According to r²SCAN+rVV10, a film of MoO2 (100) [P42/mnm] on InTaO4 (010) [P2/c] has a minimum distance across the interface d_min of 2.04 angstrom and an interface dipole of 1.16 eV.

According to r²SCAN+rVV10, a film of AlAs (110) [F-43m] on Si (110) [Fd-3m], lattice match 3 has an interface separation energy of 1.88 J/m2, a minimum distance across the interface d_min of 2.38 angstrom and an interface dipole of -0.439 eV.

At the r²SCAN+rVV10 level, Pnnm NiSb2(010) on Cmcm BaCu4S3(010) (remark: this method failed a lab check: work of separation) shows an interface separation energy of 0.580 J/m2.

According to r²SCAN, ordered In0.5Ga1.5O3 [P-1] has a rigidity modulus of 70 GPa and a modulus of elasticity of 184 GPa.

According to r²SCAN+rVV10, a film of BN (0001) [P63/mmc] on K2PdCl6 (111) [Fm-3m] has an interface separation energy of 0.290 J/m2, a minimum distance across the interface d_min of 3.31 angstrom and an interface dipole of -0.227 eV.

At the r²SCAN+rVV10 level, P63/mmc MnBi(10-11) on Im-3m W(100) shows an interface separation energy of 3.71 J/m2, a minimum distance across the interface d_min of 2.78 angstrom and a contact potential difference Φ(MnBi) − Φ(W) of -0.00737 eV.

At the r²SCAN+rVV10 with HSE06 band edges level, the Pd4S (110) [P-421c]/CdTe (110) [F-43m] interface (remark: this method failed a lab check: a barrier's change between two metals on one substrate) shows a ΦBn of 0.479 eV and a ΦBp of 0.812 eV.

According to r²SCAN+rVV10 with HSE06 band edges, the CuAl2 (101) [I4/mcm]/AgInS2 (101) [I-42d] interface (remark: this method failed a lab check: a barrier's change between two metals on one substrate) has a ΦBn of -0.117 eV and a ΦBp of 1.57 eV.

According to r²SCAN+rVV10 with HSE06 band edges, a Mo0.75W0.25S2/WS2 heterobilayer (remark: this method failed a lab check: barrier for holes) has a hole barrier from WS2 into Mo0.75W0.25S2 of 0.290 eV.

According to r²SCAN+rVV10, a film of NbSe2 (0001) [P63/mmc] on SiC (110) [F-43m] (remark: this method failed a lab check: work of separation) has an interface separation energy of 0.676 J/m2.

According to r²SCAN+rVV10, Pm-3m SrZrO3(100) on F-43m GaSb(100), fit 2 has an interface separation energy of 1.27 J/m2, a minimum distance across the interface d_min of 1.86 angstrom and an interface dipole of -1.42 eV.

According to r²SCAN+rVV10 with HSE06 band edges, the SrSe (100) [Fm-3m]/YNiBi (110) [F-43m] heterojunction has a hole barrier from SrSe into YNiBi of -1.97 eV and an electron barrier from YNiBi into SrSe of 0.748 eV.